Simulation summary

alpha-GeTe [R3m], Ga on Ge's site; hybrid DFT (HSE06); Ga–Te nearest-neighbour bond length for charge -1: 2.95 Å; magnitude of the Ga displacement from its lattice site for defect charge -1: 0.09 Å